Simulation summary

Formula	Space group	Theory	min. optical phonon freq. at Γ (imag. as negative) [cm⁻¹]
ZrAg$_{5}$	Cmmm	DFT (r2SCAN)	83.44